Simulation summary

TaTiN (space group P4/nmm) by MACE-MPA-0 (machine-learned potential) => formation energy from the elements -0.9 eV per atom
La2SnTe (space group R-3m) by DFT (LDA) (remark: doubtful: it includes the strain energy of another functional's geometry) => formation energy from the elements -1.2 eV per atom
CrSnO2 (space group P63/mmc) by DFT-PBEsol => formation energy from the elements -1.5 eV per atom
YNbP2 (space group R-3m) by r2SCAN+SOC => formation energy from the elements -1.3 eV per atom
Na2AcYTeS3 (space group Pm) by PET-OMat-S (machine-learned potential) => formation energy from the elements -1.7 eV per atom
K3O4Br (space group I4/mmm) by DFT-PBEsol => formation energy from the elements -1.0 eV per atom
Rb2NaLiZn2Se4 (space group C222) by optB88-vdW => formation energy from the elements -1.1 eV per atom
PdPtNi2 (space group P4/mmm) by SCAN (remark: doubtful: it includes the strain energy of another functional's geometry) => formation energy from the elements -0.1 eV per atom
MgZnGa6 (space group P4/mmm) by BLYP (remark: doubtful: it includes the strain energy of another functional's geometry) => formation energy from the elements 0.1 eV per atom
Ti2Zn2C (space group R-3m) by BLYP (remark: doubtful: it includes the strain energy of another functional's geometry) => formation energy from the elements -0.5 eV per atom
α-Ga4GeO8 by DFT-r2SCAN => formation energy from the elements -2.0 eV per atom
ordered Hf0.5Zr1.5Ag (space group P4mm) by r2SCAN+SOC => formation energy from the elements -0.1 eV per atom
ordered Si2.5Ge0.5C2 (space group Cm) by DFT (LDA) => formation energy from the elements 0.0 eV per atom
Ca2SeH2 (space group I4/mmm) by MACE-MPA-0 (machine-learned potential) => formation energy from the elements -1.2 eV per atom
ordered Rb2S0.5Se0.5 (space group R-3m) by rVV10 => formation energy from the elements -1.1 eV per atom
Ga3AlN2Sb2 (space group Pmm2) by DFT-HSE06 => formation energy from the elements 0.0 eV per atom
CoNi3Te8 (space group R-3) by DFT-r2SCAN => formation energy from the elements -0.2 eV per atom
BaAuInGe2 (space group I4mm) by DFT (LDA) => formation energy from the elements -0.5 eV per atom
LaPd3Si (space group P4mm) by DFT-HSE06 (remark: doubtful: it includes the strain energy of another functional's geometry) => formation energy from the elements -1.0 eV per atom
Sn7Ge4Si (space group P3m1) by PBEsol+D3(BJ) (remark: doubtful: it includes the strain energy of another functional's geometry) => formation energy from the elements 0.1 eV per atom
KAcPb2Se4 (space group I4/mmm) by SevenNet-l3i5 (machine-learned potential) => formation energy from the elements -1.2 eV per atom
Hf3NbBi2P2 (space group P3m1) by DFT-PBEsol => formation energy from the elements -0.8 eV per atom
BaSnHgO2Cl2 (space group Cm) by DFT (LDA) (remark: doubtful: it includes the strain energy of another functional's geometry) => formation energy from the elements -1.8 eV per atom
strontium molybdate(VI) (space group C2/c) by DFT-PBEsol (remark: doubtful: it relaxed to a cell whose proportions differ from the given one's by over 8%) => formation energy from the elements -2.5 eV per atom; vs experimental value: SrMoO4 (I41/a): formation enthalpy = -1561.1 kJ/mol, or -2.6966 eV/atom (298 K)